Computed values

| Compound | Space group | Case | Method | Remark | Vertical photoionization energy (hole release from charge +2) [eV] |
|---|---|---|---|---|---|
| monoclinic HfO2 | P21/c | interstitial O, net spin 0 μB at charge +2 and 1 μB at charge +1 | HISS | a lower electronic state was found; the host also self-traps holes; such values missed their lab check | 5.99 |